AlSnS₂ (space group I4/mcm, tetragonal); r2SCAN+SOC; formation energy -0.81 eV/atom